Calculated properties

BiInF6 in No. 148 / r²SCAN / second-order elastic constant C15: -4.8 GPa
NaYP2O7 in No. 4 / r²SCAN / second-order elastic constant C46: -1.0 GPa
Ni3RhAs8 in No. 10 / r²SCAN / second-order elastic constant C44: 56.9 GPa / second-order elastic constant C55: 101 GPa / second-order elastic constant C66: 98.2 GPa / second-order elastic constant C15: -3.6 GPa / second-order elastic constant C25: -1.6 GPa / second-order elastic constant C35: 3.2 GPa
Sr2LaTaO6 in C2/m / r²SCAN / second-order elastic constant C46: -12.2 GPa
Ag5Ga in No. 12 / r²SCAN / second-order elastic constant C44: 16.2 GPa / second-order elastic constant C55: 20.9 GPa / second-order elastic constant C66: 27.8 GPa / second-order elastic constant C15: 13.5 GPa / second-order elastic constant C25: -14.7 GPa / second-order elastic constant C35: 1.9 GPa
BaCu4As2 in No. 65 / r²SCAN / second-order elastic constant C44: 28.2 GPa / second-order elastic constant C55: 12.2 GPa / second-order elastic constant C66: 34.8 GPa
Fe2V3Sb(PO4)6 in No. 1 / r2SCAN+U / second-order elastic constant C45: -1.1 GPa / second-order elastic constant C46: 8.7 GPa / second-order elastic constant C56: -1.0 GPa
CsYbI3 in No. 62 / r2SCAN+rVV10 / second-order elastic constant C11: 29.1 GPa / second-order elastic constant C12: 12.1 GPa / second-order elastic constant C13: 15.9 GPa / second-order elastic constant C22: 35.8 GPa / second-order elastic constant C23: 13.5 GPa / second-order elastic constant C33: 21.8 GPa
AlC4N2H4Br3 in C2/c / r2SCAN+rVV10 / second-order elastic constant C44: 5.1 GPa / second-order elastic constant C55: 22.8 GPa / second-order elastic constant C66: 7.8 GPa / second-order elastic constant C15: 9.7 GPa / second-order elastic constant C25: -2.9 GPa / second-order elastic constant C35: 25.3 GPa
Mn3Sn2 in No. 62 / r²SCAN / second-order elastic constant C11: 148 GPa / second-order elastic constant C12: 29.6 GPa / second-order elastic constant C13: 40.5 GPa / second-order elastic constant C22: 155 GPa / second-order elastic constant C23: 33.1 GPa / second-order elastic constant C33: 126 GPa
MgGa7 in No. 225 / r²SCAN / second-order elastic constant C11: 71.1 GPa / second-order elastic constant C12: 49.4 GPa / second-order elastic constant C44: 10.2 GPa
BaSe2O5 in No. 14 / r²SCAN / second-order elastic constant C46: 3.8 GPa
BaLaAuS3 in No. 63 / r2SCAN+rVV10 / second-order elastic constant C11: 114 GPa / second-order elastic constant C12: 42.2 GPa / second-order elastic constant C13: 25.8 GPa / second-order elastic constant C22: 76.0 GPa / second-order elastic constant C23: 34.8 GPa / second-order elastic constant C33: 103 GPa
Y2Mg3In in No. 69 / r²SCAN / second-order elastic constant C44: 41.0 GPa / second-order elastic constant C55: 34.0 GPa / second-order elastic constant C66: 34.0 GPa
Sc2O2Se in No. 139 / r²SCAN / second-order elastic constant C11: 249 GPa / second-order elastic constant C12: 61.6 GPa / second-order elastic constant C13: 40.2 GPa / second-order elastic constant C33: 189 GPa / second-order elastic constant C44: 3.0 GPa / second-order elastic constant C66: 84.4 GPa
Ca2Pt2Al in No. 15 / r²SCAN / second-order elastic constant C44: 31.4 GPa / second-order elastic constant C55: 42.9 GPa / second-order elastic constant C66: 48.3 GPa / second-order elastic constant C15: -13.4 GPa / second-order elastic constant C25: 2.5 GPa / second-order elastic constant C35: -11.7 GPa
C15H23NO5 in No. 1 / r2SCAN+rVV10 / second-order elastic constant C24: 0.8 GPa / second-order elastic constant C25: -1.5 GPa / second-order elastic constant C26: 3.1 GPa / second-order elastic constant C34: 3.5 GPa / second-order elastic constant C35: -4.0 GPa / second-order elastic constant C36: 0.0 GPa
LaY2ScS4 in No. 10 / r²SCAN / second-order elastic constant C11: 149 GPa / second-order elastic constant C12: 51.9 GPa / second-order elastic constant C13: 81.3 GPa / second-order elastic constant C22: 150 GPa / second-order elastic constant C23: 79.9 GPa / second-order elastic constant C33: 125 GPa
Mg3TaRh4 in No. 166 / r²SCAN / second-order elastic constant C11: 271 GPa / second-order elastic constant C12: 110 GPa / second-order elastic constant C13: 95.4 GPa / second-order elastic constant C33: 280 GPa / second-order elastic constant C44: 74.9 GPa / second-order elastic constant C14: -3.9 GPa
CoOs(NH3)6(SCN)6 in No. 2 / r2SCAN+rVV10 / second-order elastic constant C45: 0.7 GPa / second-order elastic constant C46: 2.5 GPa / second-order elastic constant C56: 1.3 GPa
C11H12F2O4 in No. 5 / r2SCAN+rVV10 / second-order elastic constant C11: 26.0 GPa / second-order elastic constant C12: 9.2 GPa / second-order elastic constant C13: 9.6 GPa / second-order elastic constant C22: 23.4 GPa / second-order elastic constant C23: 9.9 GPa / second-order elastic constant C33: 22.1 GPa
SrCaSn2S4 in P2/m / r2SCAN+rVV10 / second-order elastic constant C44: 47.3 GPa / second-order elastic constant C55: 47.5 GPa / second-order elastic constant C66: 33.9 GPa / second-order elastic constant C15: -17.4 GPa / second-order elastic constant C25: 17.6 GPa / second-order elastic constant C35: 0.0 GPa
Tl2Ba2CuO6 in No. 64 / r²SCAN / second-order elastic constant C44: 40.5 GPa / second-order elastic constant C55: 42.5 GPa / second-order elastic constant C66: 39.2 GPa
Y2Co2Zn in C2/c / r²SCAN / second-order elastic constant C46: 3.5 GPa